An In atom (with a share of the trapped electrons; neighbours O at 2.14, 2.23, 2.24, 2.38 and 2.63 Å; nearest metal In at 2.80 Å; 5.23 Å from the defect) at an O vacancy holding one H (charge -1; as H on metal; the missing O was bonded to 2 In and 2 Ga; nearest metals Ga at 1.8 Å, Ga at 2.3 Å, In at 2.5 Å, Zn at 3.4 Å and In at 3.5 Å) in amorphous phase of InGaZnO4 (270 K/ps quench) was studied in HSE06 ΔSCF on r2SCAN geometries (remark: not checked against measurements; a learned potential made the glass; the structure isn't a minimum in HSE06; it may ionize in a larger cell; metals trap two of the electrons, and in HSE06 such forms are almost never as stable as charge +1; includes a lasting rearrangement of the glass; without the cell's charged background, about 0.2 eV higher per unit of positive charge), where its ΔEB(In 3d) with respect to the pristine-film In average equals -0.20 eV.